DFT results

crystal  symmetry  method  remark  ΔE_f [eV per atom]
CaIrSn  P-62m  MS0  doubtful: it includes the strain energy of another functional's geometry  -0.50
Ge2SeTe  P21/m  optPBE-vdW  doubtful: it includes the strain energy of another functional's geometry  -0.14